Calculated properties

Compound  Symmetry  System  Method  Remark  Substitution energy E$_{sub}$ [eV]
SnSi$_7$  Pmm2, #25  point defect Al$_{\mathrm{Si}}$ (site 4 of 7), 1 in 28  mBEEF  doubtful: it includes the strain energy of another functional's geometry  0.30
Zr$_7$Te  Fm$\bar{3}$m, #225  point defect P$_{\mathrm{Te}}$, 1 in 4  LDA  doubtful: it includes the strain energy of another functional's geometry  -0.10
Pb3O4  P42/mbc  Ag substituting for Pb (6-fold site), 1 in 12  r2SCAN  -  3.90
PtTe$_5$  Cmmm, #65  point defect Sb$_{\mathrm{Pt}}$, 1 in 6  PBEsol  doubtful  0.78